r2SCAN+rVV10 predicts that a free-standing (111) film of 5 cation layers cut from polar orthorhombic (Pca21) Hf0.5Zr0.5O2 (polar axis c, Hf and Zr in alternate planes, with 4 × (O replaced by 2 F) on each face per 45 Å² cell) (remark: not checked against measurements; includes the effect of the field from its faces' net charge) has an excess normal force per unit width per face along the 7.14 Å cell edge (positive in tension) of -1.07 N/m, an excess stress per surface transverse to the 7.14 Å cell edge (positive values tensile) of -1.46 N/m and a per-face excess shear stress magnitude along the 7.14 Å cell vector of 0.09 N/m.